Simulation summary

RPBE on r²SCAN geometries run on W-site Ge in amorphous WSi2, arithmetic mean over sites (remark: not checked against measurements; a learned potential made the glass; other atoms move most in some hops; some hops differ from the host atom's; only 2 sites gave a value; sites were chosen for an easy hop of the host's atom) finished: vacancy-hop activation energy relative to W self-diffusion (migration barrier difference minus binding energy) = -1.60 eV